Within r2SCAN+rVV10, a free-standing (010) slab of nonpolar orthorhombic (Pbcn) ZrO2 with 6 cation layers (indices for (a, b, c) = (5.0, 5.6, 5.2) Å, 2 H2O(ads) per 26 Å² on each side) (remark: not checked against measurements) is found to have an energy of the parent bulk crystal relative to the bulk monoclinic (P21/c) phase of 142.5 meV per cation.